[HSE06 on r2SCAN+rVV10 geometries] vacuum-separated HfO2 (001) slab containing 6 cation planes and constructed from the non-centrosymmetric orthorhombic structure (space group Pca2_1), polar c axis, 2 HCl adsorbed on each surface per 26 Å² cell, surfaces labeled by the as-cut polarization (remark: not checked against measurements; the film left that phase as it relaxed, and what it became depends on the search): surface excess energy per unit area relative to the parent crystal and gaseous HCl at 0 K, averaged over both sides = -0.031 J m⁻²